First-principles data

compound; symmetry; system; theory; result
Ti5CuSb2; C2/c; point defect V_Ti× (15-fold site), 32-atom cell; DFT (LDA); density of states within about 0.4 eV of the Fermi energy 1.223 states/eV per atom
HfZrCN; P4mm; point defect V_Hf× (next to 4 C and 2 N), 48-atom cell; r²SCAN+SOC; density of states within about 0.4 eV of the Fermi energy 0.216 states/eV per atom
Au2Ag7; P-62m; point defect Zn_Ag (11-fold site), 1 in 21; optB88-vdW; density of states within about 0.4 eV of the Fermi energy 0.256 states/eV per atom
MgY3Ag4; P4/mmm; point defect V_Mg×, 32-atom cell; HSE12; density of states within about 0.4 eV of the Fermi energy 0.564 states/eV per atom
HfTa5W6; C2/m; neutral Ta vacancy (site 2 of 3), 24-atom cell; hybrid DFT (HSE06); density of states within about 0.4 eV of the Fermi energy 0.768 states/eV per atom
paramontroseite VO2; Pnma; -; DFT (PBEsol); "density of states within about 0.4 eV of the Fermi energy 0.511 states/eV per atom; spin polarization near EF 86.11 %; largest on-site spin moment 0.840 Bohr magnetons"
NbRuNiAl; I-4m2; point defect Ir_Ru, 1 in 8; DFT (PBEsol); density of states within about 0.4 eV of the Fermi energy 0.690 states/eV per atom
Hf2Fe2Zn; P4/mbm; point defect Co_Fe, 1 in 12; DFT (r2SCAN); "density of states within about 0.4 eV of the Fermi energy 0.737 states/eV per atom; spin polarization near EF -6.52 %; largest on-site spin moment 1.944 Bohr magnetons"
RhCu2Al3; P-3m1; neutral N interstitial, 36-atom cell; r²SCAN+D3(BJ); density of states within about 0.4 eV of the Fermi energy 0.253 states/eV per atom
D022 NbPd3; -; -; vdW-DF3-opt1; density of states within about 0.4 eV of the Fermi energy 0.518 states/eV per atom
NbS3-I; -; vanadium atom occupying a Nb lattice site (site 1 of 2), 1 in 8; rVV10; density of states within about 0.4 eV of the Fermi energy 0.201 states/eV per atom
Rh2Al5; P63/mmc; point defect W_Rh (12-fold site), 1 in 8; hybrid DFT (HSE06); density of states within about 0.4 eV of the Fermi energy 0.244 states/eV per atom
Nb3Rh; Pm-3n; Au substituting for Rh, 25% Au; v2-sregTM; density of states within about 0.4 eV of the Fermi energy 1.008 states/eV per atom
Ti2Cr2AlC3 MAX phase; -; point defect Hf_Ti, 25% Hf; hybrid DFT (HSE06); "density of states within about 0.4 eV of the Fermi energy 0.180 states/eV per atom; spin polarization near EF -0.41 %; net μ_spin per cell 9.48 Bohr magnetons; largest on-site spin moment 2.394 Bohr magnetons"
Ti2W3N5; P-6m2; neutral N vacancy (site 3 of 3), 40-atom cell; DFT (r2SCAN); density of states within about 0.4 eV of the Fermi energy 0.329 states/eV per atom
Hf2Ta3Nb2C7; I4mm; B substituting for C (site 6 of 7), 14.3% B; r²SCAN-L; density of states within about 0.4 eV of the Fermi energy 0.309 states/eV per atom